Computed values

GaNbO4(100) surface (C2/m), 6.0-Å-thick slab by RPBE -> electron affinity 3.72 eV
Bi2InSbS2Te4 (Pm), sheet, 1L by LDA (remark: doubtful) -> electron affinity 4.63 eV
Ga2AlN3(11-20) surface (P3m1), 4.7-Å-thick slab by LDA -> electron affinity 4.26 eV
InGaAlP3(010) surface (Cm), 5.9-Å-thick slab by r²SCAN+D3(BJ) -> electron affinity 4.80 eV
rutile TiO2 (P42/mnm), (001) surface, 4.4 Å film by revPBE -> electron affinity 3.80 eV [lab value: TiO2 (rutile, P42/mnm): electron affinity 4 eV (single crystal, derived from Au barrier height, assuming effective mass 9 m0, Au Schottky barrier)]
tetragonal SnO, sheet, 3 monolayers by r²SCAN+rVV10 -> electron affinity 3.85 eV [lab value: SnO (P4/nmm): electron affinity 3.8 eV (printed film about 4 nm thick, UPS)]
ZrSnS4 (P2/m), sheet, 1 layer by LDA -> electron affinity 6.57 eV
Ga2AlAs3(11-20) surface (P3m1), 6.1-Å-thick slab by GGA-PBE -> electron affinity 4.79 eV
NaLaO2(11-20) surface (R-3m), 7.2-Å-thick slab by GGA-PBE -> electron affinity 1.33 eV
Cd3SeTe2(11-20) surface (P3m1), 9.2-Å-thick slab by PBE0@PBE -> electron affinity 3.65 eV
LiGaAsI(11-20) surface (R3m), 6.2-Å-thick slab by PBE+D3 -> electron affinity 4.12 eV
In5As4Sb (R3m), (11-20) surface, 8.7 Å film by GGA-PBEsol -> electron affinity 4.05 eV
InGaAsP(11-20) surface (P3m1), 4.1-Å-thick slab by r²SCAN+D4 -> electron affinity 3.63 eV
In5GaN6(10-10) surface (P31m), 10.4-Å-thick slab by optB88-vdW -> electron affinity 5.13 eV
Ga2O3(11-20) surface (R-3), 10.2-Å-thick slab by r²SCAN+D4 (remark: doubtful: the cell isn't fully relaxed) -> electron affinity 5.21 eV [lab value: Ga2O3 (C2/m): electron affinity 4 eV (approximate)]
LiGaS2(110) surface (I-42d), 6.0-Å-thick slab by optB88-vdW -> electron affinity 3.51 eV
GaBP2(11-20) surface (P3m1), 3.5-Å-thick slab by GGA-PBEsol -> electron affinity 4.39 eV
zinc-blende GaP(110) surface, 15.6-Å-thick slab by HSE06@PBE -> electron affinity 3.92 eV [lab value: electron affinity 3.45 eV (single crystal, (110) face, cleaved surface, approximate preliminary value, photoemission)]
InAl2NP2(11-20) surface (P3m1), 7.5-Å-thick slab by HSEsol -> electron affinity 3.92 eV
ScAlN2(110) surface (P4/mmm), 6.4-Å-thick slab by GGA-PBEsol -> electron affinity 2.34 eV
PdSeS(010) surface (Pca2_1), 5.7-Å-thick slab by GGA-PBEsol -> electron affinity 4.46 eV
GaAlAs2(11-20) surface (R3m), 6.0-Å-thick slab by BLYP -> electron affinity 4.37 eV
C (Fd-3m), (111) surface, 8.2 Å film, hydrogen-capped by PBE+D2 -> electron affinity 0.85 eV
A-La2O3(0001) surface, 6.0-Å-thick slab by HSE06@PBE -> electron affinity 1.26 eV [lab value: La2O3 (P-3m1): electron affinity 1.9 eV]